Simulation summary

zinc-blende GaAs (space group F-43m), interstitial Ta, charge +2, spin 3/2, about Td symmetry, nucleus: Ta with 4 Ga at 2.67 to 2.68 Å and 6 As at 2.84 Å, part of the defect and with the most spin
functional: DD-PBE0 on HSE06 geometries
remark: transition-metal guests' couplings missed their lab check; much of the isotropic part may be the PAW potential's error; the PAW potential made test molecules' isotropic parts too large; the orbital term is left out, and may be large; the isotropic part lacks core polarization
¹⁸¹Ta isotropic hyperfine constant a: -180 MHz

ordered Hf$_{0.5}$Zr$_{0.5}$O$_2$ (space group Pc), defect pair of La replacing Zr and Ta replacing Hf, polar orthorhombic phase, Hf and Zr in alternate (001) planes, charge -1, spin 1/2, about C1 symmetry, nucleus: Ta with 7 O at 1.93 to 2.30 Å, part of the defect and with the most spin
functional: DD-PBE0 on HSE06 geometries
remark: transition-metal guests' couplings missed their lab check; much of the isotropic part may be the PAW potential's error; the PAW potential made test molecules' isotropic parts too large; the orbital term is left out, and may be large; the isotropic part lacks core polarization
¹⁸¹Ta isotropic hyperfine constant a: -533 MHz

monoclinic hafnium(IV) oxide (space group P2$_1$/c), defect pair of Ta replacing Hf and Y replacing Hf, charge +1, spin 1/2, about C1 symmetry, nucleus: Ta with 7 O at 1.90 to 2.20 Å, part of the defect, 3.71 Å from the atom with the most spin
functional: PBEsol on HSE06 geometries
remark: transition-metal guests' couplings missed their lab check; the PAW potential made test molecules' isotropic parts too large; the isotropic part lacks core polarization
¹⁸¹Ta isotropic hyperfine constant a: -4.56 MHz